Calculated properties

- 2H-MoTe2 (P63/mmc, No. 194), Er dopant on a Mo site, μ_Er = 0 eV and μ_Mo = 0 eV, referenced to the elements: r2SCAN+rVV10 with HSE06 band edges (remark: the guest's 4f shell is frozen; not checked against measurements) formation energy with Fermi level at valence band top (charge 0) -0.72 eV, formation energy with Fermi level at valence band top (charge -1) -0.25 eV, formation energy with Fermi level at valence band top (charge -2) 0.55 eV, formation energy with Fermi level at valence band top (charge -3) 1.62 eV, formation energy with Fermi level in mid gap -0.84 eV
- orthorhombic Sb2Se3 (Pnma), interstitial W, with the pure elements as reservoirs: HSE06 (remark: a lower state may be missing; a hybrid suits this metal reservoir poorly; not checked against measurements) formation energy with Fermi level at valence band top (charge -4) 7.10 eV
- InAl3P4 (P-43m), interstitial Cr, an ordered alloy, in the growth that favours it most, with chemical potentials relative to the elements of -0.4 eV for Cr: r2SCAN with HSE06 band edges (remark: a lower state may be missing; an unsure finite-size correction; not checked against measurements) formation energy with Fermi level at valence band top (charge +4) 1.04 eV, formation energy with Fermi level at valence band top (charge +3) 0.30 eV
- zinc blende CdS, Sc dopant on a Cd site, under the most favourable growth conditions for the dopant, Δμ_Sc = -3.16 eV and Δμ_Cd = 0 eV relative to the elemental phases: r2SCAN with HSE06 band edges (remark: not checked against measurements) formation energy with Fermi level at valence band top (charge +1) -1.07 eV, formation energy with Fermi level in mid gap -0.02 eV
- quartz-type GeO2, Mo interstitial, Δμi = 0 for all elements, relative to the elemental phases: HSE06 (remark: a lower state may be missing; a hybrid suits this metal reservoir poorly; not checked against measurements) formation energy with Fermi level at valence band top (charge +1) 0.17 eV
- Bi3SbTe6 (R-3m), interstitial B, an ordered alloy, in the growth that favours it most, with chemical potentials relative to the elements of 0 eV for B: r2SCAN+rVV10 with HSE06 band edges + a hydrogenic model with r2SCAN's band mass (remark: a lower state may be missing; not checked against measurements) formation energy with Fermi level at valence band top (charge 0) 2.49 eV
- BiSbTe3 (P2/m, No. 10), Pb dopant on a Sb site, ordered alloy, under the most favorable growth conditions for the defect, Δμ_Pb = -0.97 eV and Δμ_Sb = -0.33 eV relative to the elemental phases: r2SCAN+rVV10 with HSE06 band edges (remark: an unsure finite-size correction; not checked against measurements) formation energy with Fermi level at valence band top (charge -1) 0.28 eV, formation energy with Fermi level in mid gap -0.02 eV
- ordered Mg0.75Cd0.25Te (P-43m, No. 215), Bi dopant on a Cd site, ordered alloy, under the most favorable growth conditions for the defect, Δμ_Bi = 0 eV and Δμ_Cd = -0.59 eV relative to the elemental phases: r2SCAN+rVV10 with HSE06 band edges (remark: not checked against measurements) formation energy with Fermi level at valence band top (charge +2) -0.27 eV, formation energy with Fermi level at valence band top (charge +1) -0.35 eV, formation energy with Fermi level at valence band top (charge 0) 1.50 eV, formation energy with Fermi level at valence band top (charge -1) 3.82 eV, formation energy with Fermi level at valence band top (charge -2) 6.92 eV, formation energy with Fermi level at valence band top (charge -3) 10.22 eV
- α-GeSe (Pnma, No. 62), Pd interstitial, growth conditions chosen to minimise the dopant's formation energy, Pd chemical potential -0.91 eV referenced to the element: r2SCAN+rVV10 with HSE06 band edges (remark: a lower state may be missing; not checked against measurements) formation energy with Fermi level at valence band top (charge +3) 1.11 eV, formation energy with Fermi level at valence band top (charge +2) 0.81 eV, formation energy with Fermi level at valence band top (charge +1) 1.01 eV, formation energy with Fermi level at valence band top (charge 0) 1.35 eV, formation energy with Fermi level in mid gap 1.35 eV
- BN (F-43m), interstitial Ar, in the growth that favours it most, with chemical potentials relative to the elements of 0 eV for Ar: r2SCAN with HSE06 band edges (remark: a lower state may be missing; an unsure finite-size correction; not checked against measurements) formation energy with Fermi level at valence band top (charge +3) 19.70 eV, formation energy with Fermi level at valence band top (charge +2) 19.39 eV
- ordered Ga0.75Al0.25P (P-43m, No. 215), B interstitial, alloy with ordered site occupancies, growth conditions best suited to forming the defect, μ_B − μ_B(elemental) = -0.2 eV: r2SCAN with HSE06 band edges (remark: a lower state may be missing; not checked against measurements) formation energy with Fermi level at valence band top (charge -3) 11.00 eV, formation energy with Fermi level in mid gap 4.20 eV
- wurtzite BeO (P63mc, No. 186), Ag interstitial, growth conditions chosen to minimise the dopant's formation energy, Ag chemical potential 0 eV referenced to the element: r2SCAN with HSE06 band edges (remark: a lower state may be missing; not checked against measurements) formation energy with Fermi level at valence band top (charge +1) 6.26 eV, formation energy with Fermi level in mid gap 11.04 eV
- cubic Sc2O3 (Ia-3), Ru on Sc's site, on the 8a site with 6 O neighbours at a mean 2.12 Å, in the growth that favours it most, with chemical potentials relative to the elements of 0 eV for Ru and -6.96 eV for Sc: r2SCAN with HSE06 band edges (remark: an unsure finite-size correction; not checked against measurements) formation energy with Fermi level at valence band top (charge +4) -4.28 eV
- ordered Ga0.25Al0.75P (P-43m, No. 215), Sr dopant on a Ga site, ordered alloy, under the most favorable growth conditions for the defect, Δμ_Sr = -2.39 eV and Δμ_Ga = -0.81 eV relative to the elemental phases: r2SCAN with HSE06 band edges (remark: not converged with the cell's size; not checked against measurements) formation energy with Fermi level at valence band top (charge +1) 3.10 eV, formation energy with Fermi level at valence band top (charge 0) 3.29 eV, formation energy with Fermi level at valence band top (charge -1) 4.04 eV, formation energy with Fermi level in mid gap 2.89 eV
- rhombohedral LaAlO3 (R-3c), interstitial W, in the growth that favours it most, with chemical potentials relative to the elements of 0 eV for W: r2SCAN with HSE06 band edges (remark: a lower state may be missing; an unsure finite-size correction; not checked against measurements) formation energy with Fermi level at valence band top (charge +4) -1.73 eV
- ordered AlSb0.125As0.875 (F-43m, No. 216), C dopant on a Sb site, ordered alloy, under the most favorable growth conditions for the defect, Δμ_C = 0 eV and Δμ_Sb = -0.16 eV relative to the elemental phases: r2SCAN with HSE06 band edges (remark: not checked against measurements) formation energy with Fermi level at valence band top (charge -1) 1.43 eV, formation energy with Fermi level in mid gap 0.60 eV
- CuAu-ordered GaAlAs2 (P-4m2), interstitial Co, an ordered alloy, in the growth that favours it most, with chemical potentials relative to the elements of -0.17 eV for Co: r2SCAN with HSE06 band edges (remark: a lower state may be missing; the defect may not keep this charge in a larger cell; not checked against measurements) formation energy with Fermi level at valence band top (charge -2) 6.29 eV, formation energy with Fermi level at valence band top (charge -3) 8.89 eV
- ceria (CeO2) (Fm-3m, No. 225), Pt interstitial, growth conditions chosen to minimise the dopant's formation energy, Pt chemical potential 0 eV referenced to the element: r2SCAN with HSE06 band edges (remark: a lower state may be missing; not checked against measurements) formation energy with Fermi level at valence band top (charge +3) -1.86 eV, formation energy with Fermi level at valence band top (charge +2) -0.34 eV, formation energy with Fermi level in mid gap 3.29 eV
- 2H-MoSe2 (P63/mmc, No. 194), vanadium dopant on a Mo site, under the most favourable growth conditions for the dopant, Δμ_V = -2.57 eV and Δμ_Mo = -2.25 eV relative to the elemental phases: r2SCAN+rVV10 with HSE06 band edges (remark: not converged with the cell's size; not checked against measurements) formation energy with Fermi level at valence band top (charge 0) 0.35 eV
- ordered Mg0.5Zn0.5Se (P-4m2, No. 115), Sr dopant on a Mg site, ordered alloy, under the most favorable growth conditions for the defect, Δμ_Sr = -3.08 eV and Δμ_Mg = -1.29 eV relative to the elemental phases: r2SCAN+rVV10 with HSE06 band edges + a polaron self-interaction correction (remark: not converged with the cell's size; not checked against measurements) formation energy with Fermi level at valence band top (charge +1) 1.31 eV
- ordered Hf0.5Zr0.5O2 (P21, No. 4), Y dopant on a Zr site, ordered alloy, under the most favorable growth conditions for the defect, Δμ_Y = -8.3 eV and Δμ_Zr = -9.04 eV relative to the elemental phases: r2SCAN with HSE06 band edges (remark: not checked against measurements) formation energy with Fermi level at valence band top (charge +1) 1.13 eV
- wurtzite InN (P63mc), Pt on In's site, with the pure elements as reservoirs: HSE06 (remark: an unsure finite-size correction; a hybrid suits this metal reservoir poorly; not checked against measurements) formation energy with Fermi level at valence band top (charge +1) 3.32 eV
- InAl3As4 (P-43m), H on As's site, an ordered alloy, in the growth that favours it most, with chemical potentials relative to the elements of -0.71 eV for H and -0.78 eV for As: r2SCAN with HSE06 band edges (remark: an unsure finite-size correction; not checked against measurements) formation energy with Fermi level at valence band top (charge -3) 9.22 eV, formation energy with Fermi level at valence band top (charge -4) 11.75 eV
- 3R-MoS2 (R3m), Pb on Mo's site, in the growth that favours it most, with chemical potentials relative to the elements of -1.34 eV for Pb and -2.97 eV for Mo: r2SCAN+rVV10 with HSE06 band edges (remark: the defect may not keep this charge in a larger cell; not checked against measurements) formation energy with Fermi level at valence band top (charge +1) 5.58 eV
- rhombohedral BaO3Ti (R3m, No. 160), Rh dopant on a Ba site, Δμi = 0 for all elements, relative to the elemental phases: HSE06 (remark: a hybrid suits this metal reservoir poorly; not checked against measurements) formation energy with Fermi level at valence band top (charge -1) 9.86 eV
- YAG (Al5O12Y3) (Ia-3d, No. 230), K dopant on an Al site, at the 16a Wyckoff position, CN = 6 (O), d_avg = 1.92 Å, Δμi = 0 for all exchanged species, referenced to the pure elements: HSE06 (remark: not checked against measurements) formation energy with Fermi level at valence band top (charge 0) 11.96 eV
- ferroelectric LiNbO3 (R3c, No. 161), Fe dopant on a Li site, under the most favourable growth conditions for the dopant, Δμ_Fe = 0 eV and Δμ_Li = -2.33 eV relative to the elemental phases: r2SCAN with HSE06 band edges (remark: not checked against measurements) formation energy with Fermi level at valence band top (charge -1) 5.29 eV, formation energy with Fermi level in mid gap -1.77 eV
- cubic CdTe, Li interstitial, growth conditions chosen to minimise the dopant's formation energy, Li chemical potential -1.25 eV referenced to the element: r2SCAN+rVV10 with HSE06 band edges (remark: a lower state may be missing; not checked against measurements) formation energy with Fermi level at valence band top (charge +1) -0.75 eV, formation energy with Fermi level in mid gap 0.04 eV
- luzonite Ga3AlAs4 (P-43m), In on Al's site, an ordered alloy, in the growth that favours it most, with chemical potentials relative to the elements of 0 eV for In and -0.47 eV for Al: r2SCAN with HSE06 band edges (remark: not checked against measurements) formation energy with Fermi level at valence band top (charge 0) 0.17 eV, formation energy with Fermi level in mid gap 0.17 eV
- stibnite Sb2S3 (Pnma), C on S's site, on the 4c site with 3 Sb neighbours at a mean 2.72 Å, in the growth that favours it most, with chemical potentials relative to the elements of 0 eV for C and -0.53 eV for S: r2SCAN+rVV10 with HSE06 band edges (remark: not checked against measurements) formation energy with Fermi level at valence band top (charge -1) 4.82 eV, formation energy with Fermi level at valence band top (charge -2) 5.39 eV, formation energy with Fermi level in mid gap 3.56 eV
- Al7BN8 (Cm), W on B's site, an ordered alloy, in the growth that favours it most, with chemical potentials relative to the elements of 0 eV for W and -1.72 eV for B: r2SCAN with HSE06 band edges (remark: the host itself is unstable; the chemical potentials are unsure; not checked against measurements) formation energy with Fermi level at valence band top (charge +2) -4.22 eV, formation energy with Fermi level at valence band top (charge +1) -2.16 eV, formation energy with Fermi level at valence band top (charge 0) 1.60 eV, formation energy with Fermi level at valence band top (charge -1) 5.87 eV, formation energy with Fermi level at valence band top (charge -2) 11.13 eV, formation energy with Fermi level in mid gap 0.39 eV
- rhombohedral Bi2Te3 (R-3m, No. 166), N interstitial, growth conditions chosen to minimise the dopant's formation energy, N chemical potential -1.03 eV referenced to the element: r2SCAN+rVV10 with HSE06 band edges (remark: a lower state may be missing; the defect may not keep this charge in a larger cell; not checked against measurements) formation energy with Fermi level at valence band top (charge +4) 4.43 eV, formation energy with Fermi level at valence band top (charge +2) 4.14 eV